Calculated properties

Calculations on gaseous B(vinyl)3 (name: trivinylborane) with binary-encounter-Bethe (BEB) theory on G0W0 levels//ωB97X-D3(BJ) (remark: not checked against measurements) yield a total electron-impact ionization cross section at 10 eV of 0.0108 Å², a total electron-impact ionization cross section at 12 eV of 0.836 Å², a total electron-impact ionization cross section at 15 eV of 2.85 Å², a total electron-impact ionization cross section at 20 eV of 6.79 Å², a total electron-impact ionization cross section at 30 eV of 12.6 Å² and a total electron-impact ionization cross section at 50 eV of 17.1 Å².
Calculations on gaseous OsOCl (name: chlorooxoosmium) with binary-encounter-Bethe (BEB) theory on Hartree-Fock orbitals with an ωB97M-V threshold (remark: not checked against measurements) yield a total electron-impact ionization cross section at 10 eV of 0.0492 Å², a total electron-impact ionization cross section at 12 eV of 0.378 Å² and a total electron-impact ionization cross section at 15 eV of 1.26 Å².
With binary-encounter-Bethe (BEB) theory on G0W0 levels//ωB97X-D3(BJ), we obtain for gaseous SnCpCl3 (name: trichloro(cyclopentadienyl)tin) (remark: not checked against measurements) a total electron-impact ionization cross section at 10 eV of 0.140 Å², a total electron-impact ionization cross section at 12 eV of 0.764 Å², a total electron-impact ionization cross section at 15 eV of 3.87 Å², a total electron-impact ionization cross section at 20 eV of 9.82 Å², a total electron-impact ionization cross section at 30 eV of 18.0 Å² and a total electron-impact ionization cross section at 50 eV of 24.3 Å².
Calculations on gaseous ScH(NEtMe)2 (name: bis(ethylmethylamido)hydridoscandium) with binary-encounter-Bethe (BEB) theory on G0W0 levels//ωB97X-D3(BJ) (remark: not checked against measurements) yield a total electron-impact ionization cross section at 10 eV of 0.821 Å², a total electron-impact ionization cross section at 12 eV of 2.17 Å², a total electron-impact ionization cross section at 15 eV of 5.16 Å², a total electron-impact ionization cross section at 20 eV of 11.4 Å², a total electron-impact ionization cross section at 30 eV of 20.1 Å² and a total electron-impact ionization cross section at 50 eV of 26.8 Å².